Computed values

r2SCAN with HSE06 band edges gives the point defect Cu_{As} in Cu4KAsS4 (P2_1, monoclinic) an unpaired electron number in the q = -1 state of 1, an unpaired electron number in the q = -2 state of 0.00 and an unpaired electron number in the q = -4 state of 0.00.
r2SCAN with HSE06 band edges gives Cl on O's site in MgGeO3 (Pbca) (site 8c at 0.03 0.69 0.49) an unpaired electron number in the q = +1 state of 0.00, an unpaired electron number in the q = 0 state of 1 and an unpaired electron number in the q = -1 state of 0.00.
r2SCAN+rVV10 with HSE06 band edges gives the point defect Cu_{K} in NbCu2KSe4 (Ama2, orthorhombic) an unpaired electron number in the q = 0 state of 0.00 and an unpaired electron number in the q = -1 state of 1.
r2SCAN with HSE06 band edges gives O on S's site in hexagonal Y2O2S (P-3m1) an unpaired electron number in the q = +1 state of 1, an unpaired electron number in the q = 0 state of 0.00 and an unpaired electron number in the q = -1 state of 1.
r2SCAN with HSE06 band edges predicts that the point defect V_{In} in delafossite silver indium oxide has an unpaired electron number in the q = -2 state of 1 and an unpaired electron number in the q = -3 state of 0.00.
r2SCAN with HSE06 band edges gives the point defect Si_{As} in Ag2VO6As (P-1, triclinic) an unpaired electron number in the q = 0 state of 1 and an unpaired electron number in the q = -1 state of 0.00.
r2SCAN+rVV10 with HSE06 band edges gives the point defect Al_{i} in h-boron nitride (P6_3/mmc, hexagonal) an unpaired electron number in the q = +3 state of 0.00, an unpaired electron number in the q = +1 state of 0.00, an unpaired electron number in the q = 0 state of 1, an unpaired electron number in the q = -1 state of 0.00 and an unpaired electron number in the q = -2 state of 1.
r2SCAN with HSE06 band edges predicts that Al on Ge's site in pseudowollastonite-type BaGeO3 (C2/c) (site 4e at 0 0.83 0.25) has an unpaired electron number in the q = +1 state of 0.00, an unpaired electron number in the q = 0 state of 1 and an unpaired electron number in the q = -1 state of 0.00.
r2SCAN with HSE06 band edges predicts that the point defect Si_{Ga} in W2GaLiO8 (P2/c, monoclinic) (remark: further charges may be stable) has an unpaired electron number in the q = +1 state of 0.00 and an unpaired electron number in the q = 0 state of 1.
r2SCAN with HSE06 band edges gives O vacancy in Dy2O3 (Ia-3) an unpaired electron number in the q = +2 state of 0.00, an unpaired electron number in the q = +1 state of 1, an unpaired electron number in the q = 0 state of 0.00 and an unpaired electron number in the q = -1 state of 1.
r2SCAN+rVV10 with HSE06 band edges gives the point defect Hf_{Ge} in ordered GeSe0.75S0.25 (P-1, triclinic) (crystallographic site 2i, (x, y, z) = (0.24, 0.62, 0.62)) (remark: further charges may be stable) an unpaired electron number in the q = +2 state of 0.00 and an unpaired electron number in the q = +1 state of 1.
r2SCAN+rVV10 with HSE06 band edges predicts that the point defect As_{Al} in ordered AlSb0.5As0.5 (I-42d, tetragonal) has an unpaired electron number in the q = +2 state of 0.00, an unpaired electron number in the q = +1 state of 1 and an unpaired electron number in the q = 0 state of 0.00.
r2SCAN with HSE06 band edges predicts that the point defect H_{i} in shandite SnInCo3S2 has an unpaired electron number in the q = +1 state of 0.00 and an unpaired electron number in the q = 0 state of 1.
r2SCAN with HSE06 band edges gives W vacancy in scheelite-type BaWO4 (I41/a) an unpaired electron number in the q = -6 state of 0.00.
r2SCAN with HSE06 band edges predicts that Ba vacancy in BaBPO5 (P3221) has an unpaired electron number in the q = -1 state of 1 and an unpaired electron number in the q = -2 state of 0.00.
r2SCAN with HSE06 band edges predicts that the point defect Li_{Zn} in ZnBa2Si2O7 (C2/c, monoclinic) (remark: further charges may be stable) has an unpaired electron number in the q = 0 state of 1 and an unpaired electron number in the q = -1 state of 0.00.